First-principles data

Calculations on the neutral tungsten vacancy (VW) (next to 4 Mo and 4 W) in orthorhombic W2Mo in Cmmm (24-atom supercell) with GGA-PBEsol yield a mean density of states in a window of roughly ±0.4 eV centred on EF of 0.602 states/eV per atom.

With GAM, we obtain for cubic Cu6ZnO8 in Fm-3m a mean density of states in a window of roughly ±0.4 eV centred on EF of 0.516 states/eV per atom.

Calculations on hexagonal Zr6RuTe2 in P-62m with GGA-PBEsol yield a mean density of states in a window of roughly ±0.4 eV centred on EF of 0.807 states/eV per atom, a VRH shear modulus G of 60.44 GPa, a VRH Young's modulus of 156.3 GPa, a C11 of 202.7 GPa, a C12 of 92.03 GPa and a C13 of 90.12 GPa.

Calculations on the neutral fluorine vacancy (VF) in trigonal RbNaHgF6 in P312 (27-atom supercell) with r²SCAN+D4 (remark: doubtful: the average over energy may be far from the value at the Fermi level itself, and can even change the other way) yield a mean density of states in a window of roughly ±0.4 eV centred on EF of 0.509 states/eV per atom.